Computed values

According to r2SCAN+SOC, a neutral vacant fluorine site (Va_F) (3-fold site) in Ag1 F4 Mg1 [P21/c, no. 14] (supercell size: 24 atoms) (remark: doubtful: the average over energy may be far from the value at the Fermi level itself, and can even change the other way) has a DOS near EF (about ±0.4 eV) of 0.345 states/eV per atom.
At the LDA+U level, O3 Sn1 Sr1 [Imma, no. 74] shows a calculated maximum gap around the Fermi energy of 1.722 eV and a calculated highest occupied to lowest unoccupied eigenvalue gap of 1.722 eV. When O3 Sn1 Sr1 (Pnma) is measured, the band gap is 4.16 eV.
At the r2SCAN level, Au6 Bi1 In3 Sb2 [Cm, no. 8] shows a ρ_calc of 11.59 g/cm³, an average nearest-neighbor distance ⟨dNN⟩ of 2.818 angstrom, a cell length a of 7.174 angstrom, a lattice parameter b of 12.35 angstrom, a c lattice constant of 6.839 angstrom and a lattice parameter β (conventional cell) of 110.6 deg.
According to PBEsol, a tin-for-indium substitution (Sn_In) (next to 3 P and 1 Sb) in Ga1 In3 P2 Sb2 [P3m1, no. 156] (Sn doping level: 8.33%) (remark: doubtful: the moment doesn't fit the electron count, so bands are partly filled on this k-mesh) has a net μ_spin per cell of 0.559 Bohr magnetons and a maximum site-projected spin moment of 0.087 Bohr magnetons.